DFT results

monoclinic PdAg3Sn4 (space group P2/m) was studied in r2SCAN+rVV10, where its D(E) averaged from about 0.2 eV below to about 0.2 eV above E_F equals 0.329 states/eV per atom.

orthorhombic Pt3Pd5 (space group Cmm2) ((001) biaxial strain, ε = +1%) was studied in EAM (force field), where its energy relative to the unstrained structure equals 2.912 meV per atom and its mean biaxial stress (tension positive) equals 3.146 GPa.

Within DFT (LDA), hexagonal Pt6Ge2Si (space group P-62m) (remark: without LO-TO splitting) is found to have a highest-frequency Γ mode without LO–TO splitting of 335 1/cm.

orthorhombic Sr2CaTi3O9 (space group Cmmm) (under uniaxial strain of +2% in the [010] direction) was studied in rigid-ion Morse (force field), where its energy relative to the unstrained structure equals 3.646 meV per atom and its uniaxial stress (+ tensile, − compressive) equals 4.894 GPa.

cadmoselite (cadmium(II) selenide) was studied in DFT-HSE06, where its theoretical VBM–CBM gap equals 1.16 eV. In the lab, it shows a band gap of 1.8 eV (hexagonal).

A sheet of In2TeSe (+2% biaxial strain in its plane) was studied in DFT-PBEsol, where its electron effective mass m* equals 0.40 m_0.

ZnPbS2 (space group P-6m2) was studied in rev-vdW-DF2, where its enthalpy of formation equals -0.51 eV per atom.

tetragonal LuYNi8B8 (space group P-4m2) was studied in DFT-PBE, where its maximum spin magnetic moment on a single atom equals 0.000 μB.

Within DFT-PBE, Rh2Cu (space group I4/mcm) is found to have a V/N of 13.9 A^3/atom.

rhombohedral GaZnInO4 (space group R3m) (under 7.5 GPa pressure) was studied in SevenNet-l3i5 (machine-learned potential), where its V/N equals 11.6 A^3/atom.

A two-dimensional crystal of BiSbS3 (biaxial in-plane strain ε = +1.5%) was studied in DFT (LDA) (remark: doubtful), where its harmonic mean of the directional hole effective masses equals 1.117 m_0.

Hf6GaPb (space group Pm-3) (on the lattice of Ta6GaPb) was studied in revPBE, where its D(E) averaged from about 0.2 eV below to about 0.2 eV above E_F equals 0.983 states/eV per atom.

tetragonal InNaO (space group P4/mmm) ((001) biaxial strain, ε = -1.5%) was studied in PBE+SOC, where its D(E) averaged from about 0.2 eV below to about 0.2 eV above E_F equals 0.221 states/eV per atom and its average v_F equals 5.334 10⁵ m/s.

MgZnSi2O6 (space group C2/c) (+1.5% shear strain between [100] and [010]) was studied in DFT-PBEsol, where its theoretical VBM–CBM gap equals 4.04 eV.

Within SCAN, orthorhombic KAlZr2O6 (space group Amm2) is found to have a theoretical E_g (direct) of 3.878 eV.

orthorhombic ordered W0.75Mo0.25O3 (space group Amm2) was studied in MS2, where its theoretical VBM–CBM gap equals 0.50 eV.